formula, space group, case, method, remark, hole mass (harmonic mean over directions) [m_e]
Al3InO6, No. 146, -, PBE+D3, -, 2.333
Pb6SeTe5, No. 164, uniaxial [11-20] strain of -1%, r2SCAN, doubtful, 0.133